First-principles data

r²SCAN gives Mo3ZrSe3Te5 (Pm, monoclinic) (+2.25% biaxial strain parallel to (001)) a DOS near EF (about ±0.4 eV) of 0.443 states/eV per atom.
rSCAN predicts that Ti2WHfO8 (Cmmm, orthorhombic) (remark: doubtful: the run may have ended in a false, metastable or unconverged electronic or spin state) has a DOS near EF (about ±0.4 eV) of 0.468 states/eV per atom, a spin polarization around the Fermi energy of 27.26 % and a largest local magnetic moment (spin contribution) of 0.287 Bohr magnetons.
PBE gives NiFeO2 (Imma, orthorhombic) a DOS near EF (about ±0.4 eV) of 0.786 states/eV per atom, a spin polarization around the Fermi energy of -76.80 %, a largest local magnetic moment (spin contribution) of 3.739 Bohr magnetons and a ΔE vs. R-3m order of -83.31 meV/atom.
LDA gives Ga6PAs3Sb2 (Cm, monoclinic) a DOS near EF (about ±0.4 eV) of 0.322 states/eV per atom.